Ag2ClF2 (Fddd) by PBEsol → average DOS within approximately ±0.4 eV of the Fermi level 0.502 states/eV per atom
Y3Zn2Ag (P-3m1) by LDA → average DOS within approximately ±0.4 eV of the Fermi level 0.943 states/eV per atom, excess enthalpy over a mechanical mixture of Pm$\bar{3}$m YAg and Pm$\bar{3}$m YZn 4.474 meV/atom
Ge4SiC (I-4m2), neutral C vacancy, 30-atom cell by PBEsol → average DOS within approximately ±0.4 eV of the Fermi level 0.232 states/eV per atom
Pb$_4$SnTe$_5$(100) slab (Immm), t$_{film}$ = 4.5 Å by HSE03 → computed E$_g$ 1.34 eV; vs experiment: Pb0.8Sn0.2Te (alloy, Fm-3m): band gap = 0.21 eV (300 K, p-type, near-surface region, from extrapolation of capacitance curve, electrolyte capacitance-voltage)
WMo4Rh5 (P4/mmm) by r2SCAN → formation energy per atom -0.18 eV per atom
Al$_2$Ge$_2$O$_7$(010) slab (P2$_1$/c), t$_{film}$ = 4.8 Å by r2SCAN → ionization potential 7.92 eV
Ti5Te4 (I4/m) by PBEsol → formation energy per atom -0.75 eV per atom
Ti$_2$VSi$_3$(010) slab (Amm2), t$_{film}$ = 7.5 Å by PBEsol → surface energy per unit area 2.28 J/m2